1. bare monoclinic HfO2(001), surface Hf atom (bonded to 4 O, and to Cl of the adsorbate; 0.8 Å below the adsorbate-free surface's top heavy atom) beside reacted HCl (split into Cl (on Hf) and H (on O)), coverage 0.95 per nm²: r2SCAN+rVV10 (remark: the surface is metastable, as it has a lower form; other products may be lower) min. Hf-O bond distance 1.91 angstrom, maximum Hf–O bond length 2.17 angstrom, hafnium–chlorine bond distance to the adsorbate 2.41 angstrom